Relaxed structures from a DFT study of Sb on P's site at the P core of the 30° Shockley partial in InP (F-43m)

They can include metastable forms and reference structures, such as a clean host or a free molecule. Learned potentials proposed many of the starting structures, and made any amorphous part.

The defect in the dipole's cell (In288P287Sb, charge -2), relaxed in r2SCAN:
576
Lattice="22.3452 -20.4671 0.9988 21.172 20.4671 -0.9253 0 0 16.707" pbc="T T T"
P 13.011 9.79 -0.416
In 27.556 7.232 -0.252
In 15.438 10.629 -0.281
In 29.921 10.673 -0.326
P 15.472 13.192 -0.251
P 17.897 6.384 -0.238
P 25.151 6.381 -0.197
In 20.313 7.228 -0.197
P 20.294 9.786 -0.208
P 27.526 9.788 -0.247
In 22.708 10.639 -0.198
P 22.721 13.197 -0.152
In 17.897 14.04 -0.17
In 25.133 14.062 -0.178
P 17.969 16.598 -0.073
P 25.181 16.618 -0.086
In 15.781 0.415 0.029
In 20.395 17.466 -0.048
In 27.998 -2.979 0.228
In 13.493 -2.988 0.302
P 32.978 -3.742 0.365
In 11.167 -6.436 0.545
In 32.953 -6.323 0.477
P 8.749 -7.256 0.648
P 11.137 -3.914 0.578
In 6.421 -2.963 0.78
In 35.419 -2.93 0.849
P 6.541 -0.402 0.908
In 4.17 0.446 1.018
P 42.946 -0.442 1.104
In 40.559 0.424 1.17
P 35.616 -0.398 1.282
P 4.407 3.004 1.251
In 6.846 3.866 1.286
P 6.916 6.425 1.401
In 35.926 3.882 1.521
P 35.972 6.431 1.561
In 9.365 7.207 1.588
P 11.864 2.918 1.661
P 33.52 3.125 1.69
P 14.242 6.368 1.748
In 31.149 7.291 1.708
P 31.136 9.832 1.741
In 11.798 10.67 1.654
In 14.277 3.796 1.819
P 28.765 6.387 1.83
In 16.661 7.219 1.84
P 16.656 9.782 1.817
In 26.317 10.633 1.849
P 19.194 2.977 1.935
In 28.828 3.828 1.888
P 21.53 6.38 1.897
In 23.94 7.227 1.892
P 23.909 9.782 1.887
In 19.076 10.631 1.878
P 19.098 13.19 1.922
P 26.313 13.183 1.899
In 21.515 14.048 1.942
P 31.264 -0.455 1.977
In 12.098 0.354 2.04
P 26.43 2.971 1.953
In 21.599 3.825 1.958
P 21.572 16.606 2.038
In 23.988 17.481 2.016
P 17.01 -0.437 2.117
P 24.183 -0.439 2.096
In 19.383 0.425 2.091
In 26.58 0.417 2.065
P 21.933 -3.836 2.249
P 19.525 -17.484 2.301
In 21.934 -16.62 2.253
P 22.007 -14.06 2.336
In 24.424 -13.207 2.338
In 21.995 -6.39 2.332
P 29.234 -3.838 2.35
In 17.098 -2.987 2.277
In 24.343 -2.99 2.26
In 33.507 0.66 2.333
In 17.202 -13.194 2.4
P 17.205 -10.642 2.427
P 24.446 -10.647 2.367
In 19.611 -9.792 2.374
In 26.868 -9.802 2.409
P 19.587 -7.239 2.351
P 26.858 -7.243 2.377
In 14.761 -6.402 2.44
P 14.713 -3.858 2.377
In 31.654 -2.952 2.39
P 31.73 -10.679 2.546
In 29.281 -6.396 2.452
In 12.384 -9.824 2.563
P 12.374 -7.287 2.61
P 34.167 -7.218 2.594
In 9.991 -3.092 2.73
In 7.545 -6.426 2.753
In 36.602 -6.402 2.825
P 7.566 -3.889 2.838
P 36.66 -3.842 2.92
In 39.108 -3.012 3.021
In 7.636 0.495 3.047
P 2.965 -0.424 3.099
P 39.364 -0.463 3.241
In 0.581 0.434 3.152
In 36.976 0.369 3.352
P 8.036 3.023 3.394
P 37.096 2.953 3.573
Sb 10.078 -0.501 3.736
In 10.547 3.692 3.694
P 10.57 6.298 3.696
In 34.778 7.263 3.667
In 32.38 3.986 3.807
P 32.347 6.512 3.799
In 12.988 7.195 3.814
P 13.005 9.777 3.761
In 29.929 10.651 3.847
P 15.549 2.952 3.936
P 17.894 6.379 3.939
In 27.558 7.235 3.921
P 27.527 9.786 3.928
In 15.429 10.628 3.895
P 15.457 13.194 3.926
P 30.037 2.966 3.963
In 17.952 3.82 4.006
In 25.219 3.823 4.034
P 25.153 6.379 3.978
In 20.309 7.224 3.98
P 20.289 9.781 3.969
In 22.703 10.634 3.979
P 22.713 13.191 4.023
In 17.883 14.038 4.012
In 25.124 14.053 3.996
In 30.125 0.387 4.105
P 22.819 2.972 4.054
P 17.945 16.596 4.117
P 25.168 16.609 4.087
In 20.367 17.466 4.134
P 13.475 -0.453 4.219
P 27.736 -0.451 4.191
P 20.597 -0.435 4.187
In 15.821 0.4 4.212
In 22.984 0.419 4.177
P 23.121 -17.473 4.34
In 25.545 -16.609 4.341
In 20.721 -2.986 4.332
In 18.314 -16.631 4.398
P 25.627 -14.049 4.43
In 20.798 -13.209 4.43
P 23.21 -7.242 4.428
In 18.38 -6.394 4.444
P 18.326 -3.843 4.362
P 25.566 -3.844 4.369
In 27.985 -2.994 4.412
P 18.39 -14.069 4.475
In 28.055 -13.203 4.492
P 20.815 -10.65 4.461
P 28.09 -10.637 4.511
In 16.003 -9.802 4.528
In 23.228 -9.799 4.453
P 15.983 -7.255 4.515
In 25.628 -6.399 4.455
P 32.991 -3.731 4.539
In 13.53 -2.984 4.479
P 13.606 -10.666 4.626
In 30.522 -9.798 4.617
P 30.535 -7.221 4.56
In 11.19 -6.484 4.742
In 32.955 -6.315 4.653
P 8.758 -7.275 4.82
P 11.182 -3.964 4.806
In 6.406 -2.978 4.938
In 35.457 -2.973 5.021
P 6.465 -0.417 5.137
In 33.592 0.652 5.131
In 4.109 0.451 5.233
P 42.877 -0.44 5.295
In 40.489 0.424 5.373
P 4.392 3.004 5.436
P 35.836 -0.475 5.486
In 6.838 3.851 5.489
P 6.912 6.411 5.595
In 35.952 3.889 5.68
P 35.98 6.435 5.745
P 11.824 2.859 5.844
In 9.363 7.194 5.76
In 11.794 10.666 5.827
P 33.563 3.101 5.865
P 14.224 6.333 5.92
In 31.141 7.29 5.909
P 31.135 9.827 5.927
In 14.254 3.752 5.986
In 28.816 3.829 6.031
P 28.758 6.386 6.004
In 16.645 7.2 6.012
P 16.646 9.766 5.99
In 26.317 10.626 6.024
P 19.2 2.976 6.109
P 26.42 2.97 6.127
In 21.605 3.824 6.134
P 21.532 6.379 6.073
In 23.941 7.224 6.066
P 23.907 9.778 6.063
In 19.067 10.618 6.054
P 19.091 13.177 6.095
P 26.309 13.176 6.071
In 21.505 14.039 6.117
P 31.47 -0.383 6.181
In 11.981 0.289 6.211
P 21.558 16.596 6.209
In 23.968 17.47 6.185
P 17.051 -0.446 6.296
P 24.159 -0.444 6.292
In 19.415 0.427 6.274
In 26.545 0.416 6.266
In 21.914 -16.615 6.433
P 21.931 -3.839 6.437
In 24.34 -2.994 6.443
P 19.504 -17.483 6.48
P 21.998 -14.056 6.514
In 24.415 -13.199 6.518
P 24.445 -10.639 6.545
P 19.587 -7.24 6.538
In 21.995 -6.393 6.514
P 14.751 -3.883 6.541
P 29.26 -3.814 6.524
In 17.127 -2.996 6.453
In 17.209 -13.193 6.577
P 17.207 -10.642 6.613
In 19.613 -9.793 6.556
In 26.868 -9.793 6.591
P 26.866 -7.231 6.555
In 14.782 -6.425 6.616
In 29.292 -6.378 6.628
In 31.683 -2.908 6.566
P 31.727 -10.69 6.722
In 12.399 -9.882 6.739
P 12.413 -7.357 6.776
P 34.162 -7.223 6.77
In 7.543 -6.442 6.915
In 9.954 -3.113 6.906
In 36.596 -6.408 7.015
P 7.538 -3.901 7.006
P 36.645 -3.85 7.128
In 39.085 -2.998 7.211
In 7.646 0.416 7.246
P 2.898 -0.436 7.282
In 0.535 0.441 7.325
P 39.304 -0.445 7.465
In 36.915 0.449 7.607
P 8.071 2.95 7.57
P 9.906 -0.643 7.736
P 37.094 3.004 7.767
In 10.561 3.698 7.879
P 10.571 6.296 7.873
In 34.772 7.254 7.858
P 13.004 9.776 7.934
In 32.365 3.899 7.957
P 32.355 6.45 7.97
In 12.99 7.194 7.983
In 29.918 10.649 8.023
P 15.546 2.954 8.105
P 29.998 2.998 8.131
P 17.891 6.376 8.111
In 27.554 7.223 8.102
P 20.286 9.778 8.145
P 27.521 9.777 8.105
In 15.431 10.619 8.071
P 15.464 13.184 8.103
In 30.179 0.452 8.211
P 22.82 2.97 8.235
In 17.954 3.817 8.174
In 25.223 3.822 8.215
P 25.148 6.377 8.158
In 20.307 7.22 8.155
In 22.7 10.628 8.155
P 22.705 13.184 8.198
In 17.889 14.034 8.186
In 25.116 14.039 8.168
P 13.445 -0.492 8.288
P 27.787 -0.434 8.341
In 15.794 0.404 8.331
P 17.956 16.592 8.284
P 25.14 16.592 8.256
In 20.378 17.462 8.315
P 20.579 -0.436 8.393
In 22.967 0.418 8.375
P 23.109 -17.47 8.516
In 25.533 -16.601 8.52
P 25.578 -3.835 8.546
In 20.717 -2.988 8.519
In 18.324 -16.62 8.587
P 25.62 -14.043 8.609
In 20.799 -13.204 8.612
P 20.819 -10.646 8.641
In 23.231 -9.795 8.633
P 23.217 -7.238 8.608
In 18.377 -6.395 8.631
In 25.633 -6.391 8.632
P 18.32 -3.842 8.559
In 13.547 -3.022 8.62
In 27.997 -2.979 8.583
P 18.392 -14.06 8.658
In 28.051 -13.206 8.677
P 28.087 -10.641 8.69
In 15.996 -9.806 8.714
P 15.978 -7.255 8.711
P 30.531 -7.227 8.736
P 32.977 -3.743 8.719
P 13.597 -10.668 8.835
In 30.519 -9.803 8.79
In 32.951 -6.324 8.831
In 11.19 -6.564 8.865
P 11.231 -4.055 8.868
P 8.745 -7.281 8.99
In 6.367 -3.001 9.107
In 35.418 -2.931 9.204
P 6.378 -0.442 9.272
In 4.05 0.468 9.385
P 42.911 -0.446 9.494
In 40.533 0.424 9.541
P 35.619 -0.399 9.638
P 4.399 3.008 9.605
In 6.866 3.819 9.658
P 6.919 6.385 9.767
In 35.927 3.879 9.883
P 35.975 6.427 9.935
In 9.363 7.195 9.936
P 9.947 -0.65 9.992
P 11.886 2.91 10.018
P 33.521 3.125 10.047
In 11.796 10.664 10.004
P 14.242 6.374 10.095
In 31.149 7.292 10.063
P 31.135 9.835 10.098
In 14.295 3.809 10.16
In 28.828 3.829 10.243
P 21.527 6.376 10.25
P 28.765 6.388 10.186
In 16.665 7.218 10.19
In 23.937 7.225 10.245
P 16.656 9.78 10.17
P 23.909 9.781 10.24
In 19.076 10.629 10.233
In 26.319 10.633 10.2
P 26.315 13.185 10.243
P 31.267 -0.454 10.332
In 12.253 0.379 10.346
P 19.185 2.974 10.286
P 26.43 2.972 10.309
In 21.594 3.82 10.31
P 19.097 13.188 10.276
In 21.514 14.044 10.298
In 26.584 0.418 10.425
P 21.571 16.601 10.393
In 23.986 17.472 10.37
P 16.945 -0.433 10.478
P 24.188 -0.439 10.465
In 19.338 0.422 10.454
In 21.92 -16.615 10.617
P 21.937 -3.837 10.617
In 17.101 -2.983 10.637
In 24.346 -2.99 10.62
P 19.514 -17.484 10.66
P 21.999 -14.057 10.695
In 24.415 -13.202 10.702
P 24.443 -10.643 10.725
In 19.613 -9.794 10.735
P 19.592 -7.24 10.719
P 26.857 -7.239 10.733
In 21.999 -6.391 10.693
P 14.714 -3.853 10.736
P 29.235 -3.838 10.704
In 31.654 -2.952 10.744
In 33.51 0.659 10.69
In 17.203 -13.195 10.76
P 17.208 -10.643 10.794
In 26.864 -9.798 10.769
In 14.758 -6.403 10.797
In 29.281 -6.395 10.805
P 31.727 -10.69 10.896
In 12.383 -9.823 10.935
P 34.164 -7.224 10.946
In 9.98 -3.103 10.856
P 12.369 -7.282 10.986
In 7.546 -6.425 11.089
In 36.599 -6.405 11.18
P 7.566 -3.88 11.153
In 7.823 0.409 11.202
P 36.657 -3.845 11.276
In 39.105 -3.016 11.382
P 2.95 -0.436 11.485
In 0.571 0.436 11.532
P 39.357 -0.467 11.614
In 36.971 0.366 11.717
P 8.138 2.928 11.731
P 37.095 2.948 11.935
P 10.583 6.316 12.047
In 34.774 7.282 12.033
In 10.606 3.726 12.059
P 13.01 9.786 12.113
In 32.382 3.991 12.162
P 32.347 6.519 12.157
In 13.002 7.207 12.168
In 15.435 10.633 12.249
In 29.93 10.673 12.199
P 15.534 2.973 12.291
P 30.038 2.97 12.318
P 17.893 6.377 12.292
P 25.154 6.382 12.332
In 20.31 7.223 12.334
In 27.559 7.244 12.275
P 20.294 9.782 12.322
P 27.529 9.798 12.282
In 22.709 10.637 12.333
P 15.462 13.198 12.28
In 25.14 14.059 12.348
P 22.814 2.973 12.408
In 17.952 3.817 12.36
In 25.216 3.825 12.387
P 22.726 13.196 12.375
In 17.889 14.04 12.368
P 25.199 16.617 12.429
P 27.742 -0.45 12.547
P 20.568 -0.434 12.543
In 15.688 0.422 12.538
In 22.963 0.42 12.532
In 30.129 0.391 12.46
P 17.954 16.597 12.474
In 20.38 17.464 12.495
P 13.28 -0.442 12.562
P 23.124 -17.472 12.695
In 25.551 -16.612 12.702
P 18.311 -3.836 12.729
P 25.57 -3.842 12.726
In 20.71 -2.985 12.692
In 18.311 -16.632 12.759
P 18.39 -14.07 12.835
P 25.627 -14.051 12.787
In 20.796 -13.21 12.791
In 28.058 -13.211 12.847
P 20.817 -10.651 12.82
In 23.229 -9.799 12.812
P 23.214 -7.242 12.787
In 18.373 -6.388 12.803
In 25.63 -6.396 12.811
In 13.476 -2.989 12.801
In 27.989 -2.993 12.768
P 28.091 -10.644 12.862
In 15.999 -9.789 12.888
P 15.972 -7.24 12.88
P 30.535 -7.224 12.912
P 32.99 -3.733 12.893
P 13.599 -10.642 13.006
In 30.522 -9.8 12.967
In 11.131 -6.353 13.045
In 32.955 -6.318 13.006
P 11.072 -3.786 13.055
P 8.743 -7.247 13.171
In 6.445 -2.979 13.286
In 35.455 -2.976 13.376
P 6.701 -0.423 13.38
In 4.285 0.43 13.511
In 33.591 0.653 13.487
P 42.887 -0.443 13.672
In 40.498 0.423 13.739
P 35.829 -0.478 13.846
P 4.443 2.99 13.77
In 6.895 3.811 13.82
P 6.933 6.383 13.927
In 35.951 3.892 14.035
P 35.981 6.438 14.1
In 9.369 7.204 14.115
P 11.861 2.922 14.21
P 33.563 3.103 14.219
In 11.798 10.669 14.182
P 14.241 6.369 14.279
In 31.144 7.312 14.262
P 16.658 9.782 14.344
P 31.132 9.853 14.281
In 14.279 3.798 14.357
In 28.817 3.838 14.383
P 21.532 6.379 14.427
P 28.762 6.397 14.357
In 16.662 7.219 14.369
In 23.942 7.229 14.421
P 23.914 9.785 14.418
In 19.079 10.63 14.408
In 26.323 10.642 14.381
P 19.107 13.189 14.449
P 26.322 13.195 14.429
P 31.471 -0.383 14.536
P 19.189 2.977 14.465
P 26.422 2.974 14.479
In 21.598 3.822 14.489
In 21.525 14.05 14.471
In 24.015 17.481 14.538
P 16.947 -0.428 14.624
P 24.158 -0.443 14.636
In 12.02 0.377 14.647
In 19.342 0.423 14.608
In 26.544 0.42 14.616
P 21.595 16.607 14.561
P 19.511 -17.484 14.835
In 21.922 -16.619 14.79
P 21.929 -3.838 14.789
In 17.077 -2.98 14.801
In 24.338 -2.992 14.796
P 22.002 -14.06 14.87
In 17.209 -13.189 14.932
In 24.418 -13.202 14.875
P 24.449 -10.642 14.9
In 19.613 -9.791 14.91
In 26.87 -9.791 14.939
P 19.587 -7.238 14.89
P 26.869 -7.231 14.907
In 21.994 -6.391 14.868
P 14.683 -3.837 14.896
P 29.263 -3.815 14.878
In 31.684 -2.908 14.92
P 17.208 -10.638 14.966
In 14.748 -6.387 14.965
In 29.294 -6.379 14.981
P 31.73 -10.683 15.072
In 12.372 -9.781 15.086
P 12.345 -7.232 15.111
P 34.164 -7.22 15.123
In 9.944 -2.934 15.244
In 7.553 -6.403 15.284
In 36.599 -6.406 15.368
P 7.568 -3.863 15.37
P 36.649 -3.848 15.481
In 39.089 -2.999 15.565
P 3.03 -0.424 15.585
In 7.855 0.43 15.552
In 0.633 0.432 15.657
P 39.302 -0.446 15.821
P 10.097 -0.536 15.95
P 8.094 2.984 15.933
In 36.915 0.45 15.962
P 37.098 3.004 16.118
In 10.571 3.736 16.245
P 10.579 6.329 16.228
In 34.764 7.278 16.197
In 32.364 3.906 16.309
P 32.354 6.457 16.319
In 12.998 7.21 16.348
P 15.549 2.966 16.472
P 29.999 3.001 16.482
In 17.956 3.825 16.538
In 30.178 0.454 16.563
P 22.819 2.972 16.587
In 25.222 3.825 16.567
P 13.423 -0.45 16.728
P 20.564 -0.434 16.709
P 27.786 -0.434 16.69
In 22.956 0.418 16.71
P 23.137 -17.475 16.861
In 18.328 -16.62 16.939
In 25.564 -16.62 16.86
P 18.3 -3.836 16.891
P 25.579 -3.835 16.897
In 20.701 -2.985 16.862
P 18.395 -14.061 17.009
P 25.634 -14.057 16.953
In 20.802 -13.205 16.965
In 28.061 -13.207 17.004
P 20.821 -10.647 16.993
P 28.091 -10.641 17.032
In 23.234 -9.795 16.985
P 15.962 -7.243 17.045
P 23.218 -7.238 16.959
In 18.364 -6.388 16.973
In 25.635 -6.392 16.984
In 15.99 -9.793 17.057
In 30.522 -9.801 17.143
P 30.532 -7.225 17.09
P 13.584 -10.639 17.156
